DFT results

harmonic transition-state theory on r2SCAN+rVV10//rev-vdW-DF2 run on step Al(C2H5)2(ad) + [Co(tmeda)Cl2](ad) → Al(C2H5)2Cl(ad) + [Co(tmeda)Cl](ad) at the Al/Co-terminated (110) face of CoAl, tmeda: tetramethylethylenediamine (remark: the same calculation in rev-vdW-DF2 missed its lab check on barriers; the energy of spin polarization is rev-vdW-DF2's; may be too high, as its change with spin is borrowed; only an estimate, as no saddle converged; the slab's lower magnetic state isn't used) finished: log10 k_fwd (s⁻¹ per site, unit coverages) at 200 °C = 8.9, log10 k_fwd (s⁻¹ per site, unit coverages) at 300 °C = 9.4, log10 k_fwd (s⁻¹ per site, unit coverages) at 400 °C = 9.8, log10(k_rev/s⁻¹) at 300 °C, per site at unit coverages = 3.6
ωB97M-V without VV10//ωB97X-D3(BJ) run on gaseous BH2I, name: iodoborane finished: dipole moment = 0.48 D
harmonic transition-state theory on rev-vdW-DF2 run on reaction Ru(Me-amd)2* → Ru(Me-amd)* + Me-amd* on Al-terminated RuAl(100), Me-amd: N,N'-dimethylacetamidinate (remark: this method missed its lab check on barriers; the saddle has no imaginary mode on a rigid slab; the saddle is mainly another motion than the bond's breaking) finished: 200 °C forward rate constant, log10(k/s⁻¹) = 0.6, 300 °C forward rate constant, log10(k/s⁻¹) = 3.2, 400 °C forward rate constant, log10(k/s⁻¹) = 4.9, log10(k_rev/s⁻¹) at 300 °C, per site at unit coverages = 1.4
HISS run on interstitial Cl in amorphous In-Ga oxide (In:Ga = 2:1), mean over sites, Fermi level at the conduction band minimum, against ½Cl2 (remark: a learned potential made the glass; not checked against measurements) finished: formation energy at charge -1 = -1.02 eV
rev-vdW-DF2 on r2SCAN+rVV10 geometries run on amorphous phase of Zr2Al2O7, reaction Al-O + NH3 → Al-NH2 + H-O of one molecule with one Al-O bond, for a representative 1.85 Å bond between the Al under attack (bound to 6 O) and the leaving-group O (bound to 2 Al and 1 Zr, at 111° and 114° to the bond) (remark: the same calculation in r2SCAN+rVV10 missed its lab check on reaction energies; a learned potential made the glass; other bonds change too; the search is unsure in glasses with a metal; the attacked bond doesn't fully break) finished: reaction energy relative to the gas-phase molecule and the pristine glass (negative = exothermic) = 1.65 eV
DD-PBE0 on HSE06 geometries run on 4H-SiC (P63mc), As on Si's site next to interstitial O, 4H polytype, charge 0, spin 1/2, on the quasi-cubic site of Si, about C1 symmetry, nucleus: C with 4 Si at 1.86 to 1.88 Å, 1.86 Å from the atom with the most spin (remark: this charge is never the stable one; probably depends on the cell's size; rough, as it's sensitive to the k-mesh) finished: A_iso(¹³C) = 46.2 MHz, dipolar ¹³C hyperfine coupling constant T (A∥ = a_iso + 2T) = 0.23 MHz
G0W0@r2SCAN + r2SCAN relaxation energies run on Al7BN8 (Cm), Ta substitutional on Al, chemically ordered alloy, 4b site, 4 N neighbors, mean bond length 1.90 Å (remark: spin-orbit coupling matters here, and is left out; less sure for a partly filled d or f shell; a charge may not be stable; the carriers may be the host's own; the host's gap may be too narrow; not converged with the cell's size; not checked against measurements) finished: transition level (−3/−1) above E_v = 5.35 eV
ωB97M-V//ωB97X-D3(BJ) run on gas-phase dissociative ionization e⁻ + Rh(MeCp)2 → Rh(MeCp)⁺ + MeCp + 2 e⁻ (remark: not checked against measurements) finished: thermochemical onset at 0 K = 10.03 eV
PBE0-D3(BJ)//ωB97X-D3(BJ) run on the gas-phase dissociation B(SH)3 → B(SH)2 + SH (remark: not checked against measurements) finished: D_0 = 4.23 eV
LAK + Boltzmann transport with a constant relaxation time run on SrNi2As2 (I4/mmm), r²SCAN geometry (remark: the same calculation in r2SCAN missed its lab check on Hall coefficients for a constant mean free path; so anisotropic that a polycrystal's value can lie far from the mean) finished: low-field ordinary Hall constant at 295 K for a field applied along the a direction (positive if hole-like) = 1.21 ×10⁻¹⁰ m³/C, 295 K low-field ordinary Hall coefficient (B along c, electrons negative, holes positive) = -1.31 ×10⁻¹⁰ m³/C, orientationally averaged weak-field ordinary Hall coefficient at 295 K = 0.372 ×10⁻¹⁰ m³/C
r2SCAN+rVV10 run on amorphous SiO2 with a surface OH density of 4.1 nm⁻², band of the C-H stretch of CH3 bonded to C (one mode per cell) at the reacting site before the step O-H* + O-Hf(NEtMe)3* → (O)2Hf(NEtMe)2* + HNEtMe (earlier: Hf(NEtMe)4 binds at O-H and loses NEtMe as HNEtMe), 1.5 nm² surface cell (remark: one small patch, and a learned potential made the glass) finished: d_avg of the bonds involved in the stretching mode = 1.094 Å, Cartesian force constant of the bonded pair projected onto the bond axis = 29.6 eV/Å²
HSE06 run on O vacancy with added F near the interface of SiO2 on the polar faces of GaN, depth 0.7 Å in a-SiO2 from interface 1 with the Ga face (0001) of GaN (remark: one site in one model) finished: total spin magnetic moment (q = 0) = 1 μ_B, shortest bond distance from the F atom, to a neighbouring Si, charge state 0 = 1.678 Å, partial charge of the fluorine atom from intrinsic atomic orbitals, charge state 0 = -0.47 e, maximum on-site spin moment from Hirshfeld partitioning, on Ga, charge state 0 = 0.53 μ_B
ωB97M-V//ωB97X-D3(BJ) run on gas-phase ion-pair formation e⁻ + Hf(vinyl)Cl3 → Hf(vinyl)Cl2⁺ + Cl⁻ + e⁻ (remark: not checked against measurements) finished: thermochemical onset at 0 K = 8.58 eV
HSE06+D3(BJ) run on V_O near the interface of amorphous HfO2 deposited on monolayer MoS2, 6.1 Å into the amorphous HfO2 from interface 1, total charge +1, reaction: H in the O vacancy → the vacancy + H on a nearby anion (remark: one path at one site in one model; not checked against measurements) finished: activation barrier in the forward direction = 2.80 eV, activation energy for the reverse reaction, E_a,r = 0.29 eV, energy change of the reaction (products minus reactants) = 2.51 eV
RPBE//PBE0-D3(BJ) run on the gas-phase reaction SiF3N(CH3)2 → CH3NCH2 + SiHF3 (remark: not checked against measurements) finished: Δ_rH(298 K) = 122.4 kJ mol⁻¹
HSE06 ΔSCF on r2SCAN+rVV10 geometries run on bare InP(110), Cl atom (bonded to P of the surface) of reacted Cl2 (split into Cl (on In) and Cl (on P)), coverage 0.68 per nm² (remark: its lab check passed, but had no case like this; other products may be lower) finished: Cl 2p3/2 binding energy (referenced to the vacuum level of the adsorbate-free surface, calibrated to one measured line) = 204.28 eV